| compound | space group | theory | result | measured |
|---|---|---|---|---|
| ZnO | Immm | r2SCAN meta-GGA | shear modulus μ 45 GPa; Young modulus 124 GPa | ZnO (P63mc): Young's modulus 123.5 GPa (ceramic, pore-free); ZnO (wurtzite, P63mc): shear modulus 45.55 GPa (single crystal, 293 K, Hill average from single-crystal constants, ultrasonic pulse) |
| LaYO2F2 | R3m | HSE06 hybrid DFT | formation energy from the elements -4.00 eV atom⁻¹ | - |